{"formula": "reaction Rh(MeCp)(chd)* → Rh(MeCp)* + chd* on Rh(100)", "case": "chd: 1,3-cyclohexadiene", "xc": "RPBE//rev-vdW-DF2", "remark": "an adsorbed state has a lower form, perhaps behind a barrier; the path may rise further; only an estimate, as no saddle converged; the reactant is unbound in this method, so this means little", "activation barrier from the adsorbed reactant [eV]": 1.08}
{"formula": "the reaction Ru(C2H5)Cp(CO)2* → Ru(C2H5)(CO)2* + (Cp)* on Ru(10-11)", "xc": "RPBE//rev-vdW-DF2", "remark": "DFT didn't follow the whole path", "activation barrier from the adsorbed reactant [eV]": 0.28, "energy of the transition state relative to the gas-phase reactant [eV]": -0.45}